Computed values

| crystal | symmetry | case | theory | remark | result | lab value |
|---|---|---|---|---|---|---|
| zinc-blende cadmium sulphide | F4̄3m, No. 216 | - | GW (G₀W₀@LDA) | - | computed direct gap E_g,dir 1.997 eV | band gap = 2.42 eV (sphalerite, 298 K) |
| orthorhombic B₃CoV | Cmcm, No. 63 | - | PBE | - | E_form -0.62 eV atom⁻¹ | - |
| NaNO2 | Imm2 | +1.6% uniaxial strain along [010], other dimensions held | CHGNet 0.3.0 (machine-learned potential) | doubtful: it relaxed to a cell whose proportions differ from the given one's by over 8% | strain energy per atom 0.718 meV atom⁻¹; uniaxial stress σ (positive in tension) 0.948 GPa | - |
| monoclinic B₄Fe₃Ni | Cm, No. 8 | uniaxial strain ∥ [100]: -1% | MACE-MPA-0 (machine-learned potential) | - | strain energy per atom 0.527 meV atom⁻¹; uniaxial stress σ (positive in tension) -2.134 GPa | - |
| monoclinic HfIrSi₄Ti₂ | Pm, No. 6 | (001) plane strained biaxially by -3% | LAK | - | D(E) averaged from about 0.2 eV below to about 0.2 eV above E_F 0.422 states/eV per atom | - |
| PbHgSeTe | P63mc | +2.4% biaxial strain in the (0001) plane | GW (G₀W₀@PBE) | - | computed direct gap E_g,dir 0.707 eV | - |
| monoclinic Ge₂IrNi₃Si₂ | Pm, No. 6 | - | PBE | - | volume per atom 13.7 Å³ per atom | - |
| orthorhombic Co₅FeMnPt | Pmmm, No. 47 | uniaxial strain ∥ [001]: -3.6% | SevenNet-0 (machine-learned potential) | - | volume per atom 11.5 Å³ per atom | - |